DFT results

Calculations on an O atom (of a hydroxyl; neighbours Ga at 1.94 Å (which has 4 O), Zn at 2.00 Å (4 O), In at 2.34 Å (5 O); H at 1.005 Å; 1.0 Å from the defect) at an O vacancy holding two H (charge +2; as one H on metal and a hydroxyl; the missing O was bonded to 2 In and 1 Zn; nearest metals In at 2.1 Å, In at 2.1 Å, Zn at 2.6 Å, Zn at 3.6 Å and Zn at 3.6 Å) in low-density non-crystalline InGaZnO4 (mass density 5.53 g/cm³) with HSE06 on r2SCAN geometries (remark: such values missed their lab check; a learned potential made the glass) yield a ¹⁷O quadrupole coupling constant (C_Q) of -4.03 MHz and an electric field gradient asymmetry parameter of 0.26.